Calculated properties

1. GaAl₄N₅ (space group Immm), -3% strain applied along the [010] axis: r2SCAN meta-GGA volume 8.4 Å³ per atom